DFT results

gaseous Ru(CO)4(thf), name: tetracarbonyl(tetrahydrofuran)ruthenium by ωB97M-V//ωB97X-D3(BJ) -> change in the cation's energy on relaxing from the neutral's geometry -1.06 eV, change in the anion's energy on relaxing from the neutral's geometry (the anion is in loosely held pieces) -1.24 eV
gaseous SiEtF2, name: ethyldifluorosilicon by ωB97M-V//ωB97X-D3(BJ) -> change in the cation's energy on relaxing from the neutral's geometry -1.19 eV, change in the anion's energy on relaxing from the neutral's geometry -0.65 eV
gaseous AlMe2(PH3), name: dimethyl(phosphine)aluminium by ωB97M-V//ωB97X-D3(BJ) -> change in the cation's energy on relaxing from the neutral's geometry -0.79 eV, change in the anion's energy on relaxing from the neutral's geometry -0.35 eV
gaseous FeF2(CO)2, name: dicarbonyldifluoroiron by ωB97M-V//ωB97X-D3(BJ) (remark: a ground state's spin is unsure) -> change in the cation's energy on relaxing from the neutral's geometry -0.31 eV
gaseous GaMe2Et, name: ethyldimethylgallium by ωB97M-V//ωB97X-D3(BJ) -> change in the cation's energy on relaxing from the neutral's geometry -1.00 eV
gaseous InCl2(OSiH3), name: dichloro(siloxo)indium by ωB97M-V//ωB97X-D3(BJ) (remark: the ion is at best metastable) -> change in the cation's energy on relaxing from the neutral's geometry -1.00 eV
gaseous Ru(Me-amd)2(CO), name: carbonylbis(N,N'-dimethylacetamidinato)ruthenium by ωB97M-V//ωB97X-D3(BJ) -> change in the cation's energy on relaxing from the neutral's geometry -0.31 eV
gaseous GeF4(NH3), name: amminetetrafluorogermanium by ωB97M-V//ωB97X-D3(BJ) -> change in the cation's energy on relaxing from the neutral's geometry (the cation is in loosely held pieces) -2.65 eV
gaseous SnHCl3, name: trichlorohydridotin by ωB97M-V//ωB97X-D3(BJ) -> change in the cation's energy on relaxing from the neutral's geometry -0.93 eV, change in the anion's energy on relaxing from the neutral's geometry -1.44 eV
gaseous GeF3I, name: trifluoroiodogermane by ωB97M-V//ωB97X-D3(BJ) -> change in the cation's energy on relaxing from the neutral's geometry -0.41 eV, change in the anion's energy on relaxing from the neutral's geometry -1.41 eV
gaseous Fe(CO)5, name: pentacarbonyliron by ωB97M-V//ωB97X-D3(BJ) -> change in the cation's energy on relaxing from the neutral's geometry -0.87 eV
gaseous Si(O)MeF, name: fluoro(methyl)oxosilicon by ωB97M-V//ωB97X-D3(BJ) -> change in the cation's energy on relaxing from the neutral's geometry -0.52 eV